DFT results

| formula | system | functional | remark | core-level O 1s binding-energy shift (relative to its element's mean in the defect-free film) [eV] |
|---|---|---|---|---|
| amorphous InGaZnO4 of low density (5.24 g/cm³) | O atom (neighbours Ga at 1.88 Å (which has 3 O), Ga at 1.88 Å (4 O), Zn at 2.08 Å (4 O), Zn at 2.34 Å (4 O); 2.84 Å from the defect) at an O vacancy holding one H (charge +1; as H on metal; the missing O was bonded to 1 In, 1 Ga and 1 Zn; nearest metals Ga at 1.5 Å, Zn at 2.4 Å, In at 3.3 Å, Zn at 3.4 Å and Zn at 3.4 Å) | r2SCAN ΔSCF | not checked against measurements; a learned potential made the glass; without the cell's charged background, about 0.2 eV higher per unit of positive charge | 0.69 |